Simulation summary

r2SCAN+D3(BJ) gives Bi2 Cu2 O2 S1 Se1 (space group No. 99) ([001] axis strained by +2.4%, remaining dimensions unchanged) a lowest zone-centre optic mode frequency (negative when imaginary) of 41.11 1/cm. DFT (PBEsol) predicts that Bi1 O6 Sb1 Sr2 (space group No. 148) (at 4 GPa) has a lowest zone-centre optic mode frequency (negative when imaginary) of 69.99 1/cm, a ⟨ε∞⟩ of 5.085, an orientationally averaged refractive index in the long-wavelength limit of 2.255 and a ne − no of -0.103. HISS predicts that ordered Ti0.8Zr0.2 (space group No. 87) has a lowest zone-centre optic mode frequency (negative when imaginary) of 112.6 1/cm. DFT (PBEsol) gives sodium aurate (space group No. 12) a lowest zone-centre optic mode frequency (negative when imaginary) of 110.9 1/cm, an average lattice thermal conductivity at 300 K of 15.63 W m-1 K-1 and an orientation-averaged phonon thermal conductivity at 300 K for isotopically pure material of 15.64 W m-1 K-1. DFT (PBEsol) gives B2 Fe1 Mn1 (space group No. 38) (ε_biax = +3% in the (001) plane) a lowest zone-centre optic mode frequency (negative when imaginary) of 236.8 1/cm. PET-OMat-S (machine-learned potential) predicts that In1 N1 Y3 (space group No. 221) (+2.25% (001) biaxial strain, out-of-plane dimension fixed) has a lowest zone-centre optic mode frequency (negative when imaginary) of 98.68 1/cm. DFT (PBEsol) gives B2 La1 O1 Rh2 (space group No. 139) (sheared by +1.5% between the [110] and [001] axes) a lowest zone-centre optic mode frequency (negative when imaginary) of 115.3 1/cm. DFT (PBEsol) predicts that Bi1 Ni6 V1 (space group No. 123) (ε_biax = -2% in the (001) plane) has a lowest zone-centre optic mode frequency (negative when imaginary) of -32.70 1/cm. DFT (PBEsol) predicts that Ni1 V5 (space group No. 10) (+1.5% (001) biaxial strain, out-of-plane dimension fixed) (remark: doubtful: it relaxed to a cell whose proportions differ from the given one's by over 8%) has a lowest zone-centre optic mode frequency (negative when imaginary) of 137.9 1/cm. DFT (PBEsol) predicts that MgInAlSe4 (space group I-4) has a lowest zone-centre optic mode frequency (negative when imaginary) of 67.58 1/cm, a ⟨ε∞⟩ of 6.238, an average lattice thermal conductivity at 300 K of 4.533 W m-1 K-1, a lattice thermal conductivity κ⊥ (normal to c) at 300 K of 3.902 W m-1 K-1, a κph ∥ c at 300 K of 5.794 W m-1 K-1 and an orientation-averaged phonon thermal conductivity at 300 K for isotopically pure material of 4.616 W m-1 K-1. HSE06 hybrid DFT gives Ba1 O3 (space group No. 41) (at 5 GPa) a lowest zone-centre optic mode frequency (negative when imaginary) of 27.73 1/cm. DFT (PBEsol) gives B6 Ga1 Ti2 (space group No. 166) a lowest zone-centre optic mode frequency (negative when imaginary) of 136.2 1/cm.